Computed values

With r2SCAN molecular dynamics, we obtain for one impact of a neutral 50 eV Ar atom on amorphous SiO2 surface with a free OH density of 1.4 nm⁻² (θ = 30°, impact parameters 1.65 Å to O at 0.6 Å below the top and 1.90 Å to Si at 1.2 Å below the top, T = 0 K) (remark: one trajectory, not a mean; a learned potential made the glass) a highest single-atom hydrogen recoil energy in the target of 0.35 eV.

Calculations on one impact of a neutral 25 eV Ar atom on H/Si(111) at 1 ML on top Si sites with 5.2 H atoms per nm² swapped for F (incidence normal to the surface, impact site 0.1 Å from the uppermost Si atom, passing 0.10 Å from H sitting 1.5 Å above the top and 0.10 Å from Si sitting at the top, target at 0 K) with r2SCAN molecular dynamics (remark: one trajectory, not a mean) yield a highest single-atom hydrogen recoil energy in the target of 7.16 eV.